crystal & symmetry & method & remark & result \\
\hline
rhombohedral Sr$_{11}$Eu$_{3}$Sn$_{3}$As$_{12}$ & R3, No. 146 & PBE+U & - & formation energy from the elements -1.02 eV per atom \\
hexagonal ordered Ta$_{0.5}$Nb$_{0.5}$C & P$\bar{6}$m2, No. 187 & LDA & without LO-TO splitting & highest-frequency Γ mode without LO–TO splitting 702 cm⁻¹ \\